Simulation summary

We ran DFT-r2SCAN on MgMn₄Pd₁₅ [P4/mmm, #123] and found that its average Bader charge of Mg is 1.62 e, its average Bader charge of Mn is 0.98 e and its average Bader charge of Pd is -0.37 e.
We ran DFT-r2SCAN on NiPd₃Cu₄ [P4/mmm, #123] and found that its electron occupation of the 3d subshell per nickel atom is 8.9, its nickel 3d band centre (filled states only, Fermi level at zero) is -1.72 eV, its electron occupation of the 4d subshell per palladium atom is 9.5, its palladium 4d band centre (filled states only, Fermi level at zero) is -2.56 eV, its electron occupation of the 3d subshell per copper atom is 9.8 and its copper 3d band centre (filled states only, Fermi level at zero) is -2.28 eV.